| Crystal | Case | Method | Remark | Closest-approach distance at 1 eV [angstrom] | Closest-approach distance at 3 eV [angstrom] | Closest-approach distance at 10 eV [angstrom] | Closest-approach distance at 30 eV [angstrom] | Closest-approach distance at 100 eV [angstrom] | Closest-approach distance at 300 eV [angstrom] |
|---|---|---|---|---|---|---|---|---|---|
| carbon–cadmium neutral-atom pair in isolation | lowest state identified, atoms colliding head-on, vs. initial relative kinetic energy | scalar-relativistic MP2 | not checked against measurements | 1.711 | 1.540 | 1.330 | 1.089 | 0.830 | 0.625 |